First-principles data

| Crystal | Case | Method | Remark | Result |
|---|---|---|---|---|
| monoclinic HfO2(-111) hydroxylated to 2.3 terminal OH/nm² and 2.3 bridging OH/nm² | reaction O-H* + O-SiH3* → (O)2SiH2* + H2 (later ligand exchange; following O-H* + SiH3(NiPr2) → O-SiH3* + HNiPr2; the grafted Si is bonded to two O of the surface), cell area 1.31 nm² | rev-vdW-DF2//r²SCAN+rVV10 | not checked against measurements; includes a rearrangement after desorption | ΔE for desorption of the volatile product -0.19 eV |
| bare zinc-blende ZnS(110) | etch step *SH + *SH → *S + H2S(g) (H2S forming from SH and a neighbouring SH; once the site has reacted with 2 HF), 1.22 nm² cell | HSE06-D3(BJ)//r²SCAN+rVV10 | not checked against measurements | desorption energy of the gaseous reaction product 0.80 eV |
| β-Si3N4(0001) with OH and NH coverages of 6.0 and 6.0 nm⁻² | etch step (*N)Si(OH)3 + H2O(g) → *NH + Si(OH)4(g) (H2O breaking the last Si-N back bond, with a neighbouring group of the surface as the proton's relay; once the site has reacted with 2 H2O), cell area 1.50 nm² | rev-vdW-DF2//r²SCAN+rVV10 | not checked against measurements; a better way to the gas may need less; the reference surface relaxed to a lower form; the surface is metastable, as it has a lower form | energy required to desorb the volatile reaction product 0.98 eV |
| bare α-quartz SiO2(0001), closed by siloxane bridges | etch step (*O)2SiF2 + HF(g) + HF(g) → (*O)SiF3 + *OH + HF(g) (HF breaking the Si-O back bond, with a second HF as the proton's relay; once the site has reacted with 2 HF), 1.44 nm² cell | r²SCAN+rVV10 | not checked against measurements; a better way to the gas may need less | energy required to desorb the volatile reaction product 0.39 eV |
| Ge(110), with one H on each top Ge atom | etch step (*Ge)(*GeH)2Ge• + SF4(g) → (*Ge)(*GeH)2GeF + SF3(g) (the dangling bond taking F from SF4), 1.36 nm² cell | HSE06-D3(BJ)//r²SCAN+rVV10 with a ωB97M-V cluster correction | not checked against measurements; a structure isn't fully relaxed; its electronic state is in doubt | energy required to desorb the volatile reaction product 0.29 eV |
| bare m-ZrO2(001) | etch step *Zr + *OH + HCl(g) → *Zr-Cl + H2O(g) (HCl turning OH into H2O; once the site has reacted with 1 HCl), cell area 1.07 nm² | r²SCAN+rVV10 | not checked against measurements; includes a rearrangement after desorption; the reference surface relaxed to a lower form; the surface is metastable, as it has a lower form | energy required to desorb the volatile reaction product 0.16 eV |